crystal	symmetry	theory	result
monoclinic NiPdTe3	Pm	DFT (r2SCAN)	N(E_F) 0.48 per eV per atom
C16H10N4	C2	r2SCAN+rVV10	linear pressure coefficient of E_g -127 meV/GPa; calculated band-gap deformation potential dE_g/d ln V 1.80 eV; calculated hydrostatic deformation potential of the lowest direct gap (dE/d ln V) 1.80 eV; bulk modulus 14.2 GPa